According to optB88-vdW//rev-vdW-DF2, the reaction Rh(C2H4)2(acac)(g) + 9 O2(g) → Rh(s) + 9 CO2(g) + 11/2 H2(g) + 2 H2O(g) (acac: acetylacetonate) (remark: this method missed its lab check, putting depositions too far uphill) has an electronic reaction energy of -35.92 eV, a reaction free energy with each gas at 1 bar (200 °C) of -40.31 eV, a reaction free energy with each gas at 1 bar (300 °C) of -41.05 eV and a reaction free energy with each gas at 1 bar (400 °C) of -41.81 eV.

At the r²SCAN level, an O atom (bonded to 2 In, 1 Ga and 1 Zn; 3.06 Å from the defect) at an O vacancy (charge +2; the missing O was bonded to 2 In and 2 Zn; nearest metals Zn at 1.9 Å, In at 2.2 Å, In at 2.3 Å, Zn at 2.5 Å and In at 3.6 Å) in amorphous phase of In-Ga-Zn-O with 3:1:2 cation stoichiometry (remark: not checked against measurements; a learned potential made the glass; without the cell's charged background, about 0.2 eV higher per unit of positive charge; with the core hole its sign may differ) shows an initial-state O 1s binding-energy shift (relative to its element's mean in the defect-free film) of 0.52 eV and an initial-state O 1s binding-energy shift (relative to the same atom without the defect) of 0.21 eV.

At the r2SCAN on HSE06 geometries level, Tc_i in Si-I (charge 0, spin 1/2, about D2d symmetry, nucleus: Tc with 10 Si at 2.43 to 2.74 Å, part of the defect and with the most spin) (remark: not checked against measurements; sensitive to the k-mesh; rough, as it's sensitive to the k-mesh) shows a quadrupole coupling eQVzz/h of ⁹⁹Tc of -16.5 MHz.

At the r2SCAN-D4//ωB97X-D3(BJ) level, the gas-phase ion-pair formation e⁻ + GeF2I2 → GeFI2⁺ + F⁻ + e⁻ (remark: not checked against measurements) shows a thermochemical threshold energy at 0 K of 9.72 eV.

At the optB88-vdW//rev-vdW-DF2 level, dissociation of adsorbed P2 into 2 adsorbed P atoms on Ir(211) (remark: not checked against measurements; a pose with a barely broken bond is lower) shows a reaction energy (each species adsorbed separately) of -1.42 eV.

According to r2SCAN with half a core hole, an O atom (neighbours Ga at 1.90 Å (which has 4 O), Zn at 1.96 Å (3 O), Zn at 2.03 Å (5 O), Zn at 2.07 Å (3 O); 2.93 Å from the defect) at an O vacancy (charge 0; the missing O was bonded to 1 Ga and 3 Zn; nearest metals Ga at 1.6 Å, Zn at 1.6 Å, Zn at 1.9 Å, Zn at 2.5 Å and Zn at 3.3 Å) in amorphous In-Ga-Zn oxide (In:Ga:Zn = 1:3:6) (1 eV broadening, energy scale calibrated to ZnO's measured peak) (remark: not checked against measurements; a learned potential made the glass) has a peak cross-section of the O K-edge absorption (1st of 2 peaks) of 1.21 Mb and a peak cross-section of the O K-edge absorption (2nd of 2 peaks) of 0.66 Mb.

According to r2SCAN+rVV10 + harmonic transition-state theory on rescaled r2SCAN geometries and vibrations, F migration by the interstitial mechanism in Cu [Fm-3m] (remark: not checked against measurements; most of the impurity would be trapped at vacancies, so a measured diffusivity would be lower) has a log10 of the diffusivity in m²/s (100 °C) of -9.8, a log10 of the diffusivity in m²/s (400 °C) of -8.5, a log10 of the diffusivity in m²/s (800 °C) of -7.8, an activation energy of diffusion (Arrhenius slope at 400 °C) of 0.22 eV and a log10 of the diffusion prefactor D0 in m²/s (400 °C) of -6.8.

At the ωB97X-D3(BJ) level, gaseous IrOF⁺ (doublet, cation of: fluorooxoiridium) shows a zero-point energy of 0.129 eV.